r2SCAN gives AgS<sub>14</sub>Si<sub>2</sub>Y<sub>6</sub> [P1, #1] a net magnetization of 0.0 μB/atom. r2SCAN gives AgF<sub>6</sub>KNa [C2, #5] a net magnetization of 0.1 μB/atom. r2SCAN gives InMgScZr [Pmmm, #47] a net magnetization of 0.0 μB/atom. r2SCAN+U predicts that K<sub>3</sub>O<sub>9</sub>Pu<sub>2</sub>Sr [Cm, #8] has a net magnetization of 0.1 μB/atom. r2SCAN gives InZr3S6 [P21/m] a net magnetization of 0.0 μB/atom. r2SCAN+rVV10 gives Na3TlPu2Se6 [C2/m] a net magnetization of 0.0 μB/atom. r2SCAN gives Sc5Ge2Sb2 [Cmce] a net magnetization of 0.1 μB/atom. r2SCAN+U+rVV10 predicts that I<sub>6</sub>InMnRb<sub>2</sub> [P-1, #2] has a net magnetization of 0.0 μB/atom. r2SCAN predicts that Ca<sub>2</sub>F<sub>6</sub>Pd [P4<sub>2</sub>/mnm, #136] has a net magnetization of 0.0 μB/atom. r2SCAN gives CrNbNi<sub>6</sub> [Pmm2, #25] a net magnetization of 0.0 μB/atom. r2SCAN gives AsCs<sub>2</sub>F<sub>8</sub> [C2/m, #12] a net magnetization of 0.1 μB/atom. r2SCAN+rVV10 predicts that CsRhSe<sub>3</sub>U [Cmcm, #63] has a net magnetization of 0.0 μB/atom.